Compound, Space group, Case, Functional, Remark, Result
InAu2Mg3, P4/mmm, -, LDA, doubtful: it includes the strain energy of another functional's geometry, formation energy -0.48 eV/atom
ZrMo2VS8, Pmm2, "Cl substituting for S (next to 2 Mo and 1 V), 1 in 16", r2SCAN+D3(BJ), -, density of states within about 0.4 eV of the Fermi level 0.400 states/eV per atom
Ag4Cu, P4/nmm, -, HSE12, -, density of states within about 0.2 eV of the Fermi level 0.225 states/eV per atom
In2Ti5Ta, I4/mmm, -, optB88-vdW, doubtful: it includes the strain energy of another functional's geometry, formation energy -0.09 eV/atom
Zn2HgSSe2, I-4m2, -, AM05, -, lowest optical phonon at the zone centre (negative if imaginary) 25.37 cm⁻¹
Al4Fe5W, P4/mmm, "(101) surface, film 8.5 angstroms in thickness", PBEsol, -, net magnetic moment 0.41 μB/atom
ordered Mg0.25Cd0.75IrRhAl, P-43m, -, PBEsol, doubtful, density of states within about 0.4 eV of the Fermi level 0.375 states/eV per atom
BeAs2, C2/c, "Sb_As (site 2 of 5), 1/16 substitution", mBEEF, -, calculated widest gap near the Fermi level 0.747 eV; calculated gap between filled and empty levels 0.747 eV